First-principles data

crystal, symmetry, case, functional, result
theta-Al2O3, -, "N_O-Vac_Al associate, charge +1, spin 1/2, on the Al site with 4 O at a mean 1.77 Å and the O site with 3 Al at a mean 1.83 Å, about C1 symmetry, nucleus: Al with 6 O at 1.85 to 2.00 Å, part of the defect, 2.73 Å from the atom with the most spin", HSE06, e²qQ/h of ²⁷Al 6.32 MHz; η_EFG 0.70; site spin magnetisation (Voronoi-cell integration) 0.000 electrons
wurtzite AlN, "P6_3mc, No. 186", "Hf_Al-Hf_Al associate, charge -1, spin 1/2, about Cs symmetry, nucleus: Al with 4 N at 1.86 to 1.90 Å, 3.14 Å from the atom with the most spin, mean of 2 alike", r2SCAN on HSE06 geometries, e²qQ/h of ²⁷Al 1.15 MHz; site spin magnetisation (Voronoi-cell integration) 0.003 electrons